Calculated properties

evGW0@r2SCAN run on rhombohedral BaTiO3 [R3m], +1% uniaxial strain along [11-20] finished: calculated VBM–CBM gap = 4.22 eV; vs experimental value: unstrained BaTiO3 (phase not stated): band gap = 3.41 eV (polycrystal, thermal gap extrapolated to 0 K from high-temperature redox enthalpies, high-temperature equilibrium conductivity)
r²SCAN run on AlMoTi₂ [No. 123] finished: a-axis lattice constant = 3.252 Å, unit-cell parameter c = 6.078 Å, crystal density = 5.649 g/cm^3, average nearest-neighbor distance = 2.732 Å
r2SCAN-L run on Nb2PtAu [P4/mmm] (remark: doubtful) finished: N(E) within ~0.2 eV of E_F = 0.687 states/eV per atom, average band velocity magnitude at E_F = 4.516 10⁵ m/s
r²SCAN run on In₃Li [No. 139] finished: crystal density = 6.344 g/cm^3, average nearest-neighbor distance = 3.162 Å, a-axis lattice constant = 4.471 Å, unit-cell parameter c = 9.202 Å, average distance from the Li site to its 12 nearest neighbors = 3.192 Å
HISS run on Sn₆PtPdSr₂ [No. 38] finished: N(E) within ~0.4 eV of E_F = 0.274 states/eV per atom, SrPdSn₃–SrPtSn₃ mixing energy (I4mm endmembers as reference) = 3.155 meV/atom
r²SCAN run on K₄SeTe [No. 166] finished: static dielectric constant ε_0 = 5.7
rev-vdW-DF2 run on Hg₂Mg₂SeTe₃ [No. 156] (remark: doubtful: it includes the strain energy of another functional's geometry) finished: formation energy from the elements = -0.48 eV/atom
HSE06 run on AlSc₃O [No. 65] finished: N(E) within ~0.2 eV of E_F = 0.403 states/eV per atom
HSE06 run on CdCu₂GeSe₃Te [No. 8], -0.5% uniaxial strain parallel to [010] finished: calculated smallest direct gap = 0.811 eV, energy relative to the unstrained structure = 0.135 meV/atom, σ (uniaxial, tension positive) = -0.345 GPa
r²SCAN run on NbKS₂ [No. 187] finished: formation energy from the elements = -1.40 eV/atom
PBEsol run on Zn₂Hg₂MgS₅ [No. 119] finished: softest optical mode frequency at q = 0 (negative if unstable) = 20.67 cm⁻¹
r²SCAN run on Ni₃Pd₂CrP₃ [No. 38] finished: crystal density = 8.099 g/cm^3, average nearest-neighbor distance = 2.293 Å, a-axis lattice constant = 3.575 Å, unit cell dimension b = 10.15 Å, unit-cell parameter c = 6.031 Å, mean nearest-neighbour (NN) distance of palladium for a coordination number of 11 = 2.643 Å
r²SCAN run on magnesium fluorotitanate (MgTiF₆) [No. 225] finished: static dielectric constant ε_0 = 6.0
MS2 run on Cu₄PtCoMg₂ [No. 139] (remark: not the ground state) finished: calculated VBM–CBM gap = 0.00 eV
r²SCAN run on Ni₅Zr [No. 65] (remark: without LO-TO splitting) finished: highest optical phonon frequency at Γ = 262 cm⁻¹
r²SCAN run on Ti₂Pr₂O₅S₂ [No. 139] finished: maximum local spin moment = 1.850 μ_B